Simulation summary

## HfO2 in Pca2_1, No. 29, point defect V_Hf, charge -3, spin 1/2, about C1 symmetry, nucleus: Hf with 7 O at 2.00 to 2.31 Å, 4.15 Å from the atom with the most spin
HSE06 results
remark: this charge is never the stable one; the electron may be partly the host's own; the isotropic part lacks core polarization
isotropic ¹⁷⁷Hf hyperfine coupling a: 17.1 MHz
axial ¹⁷⁷Hf hyperfine coupling b (A∥ = a + 2b): 3.03 MHz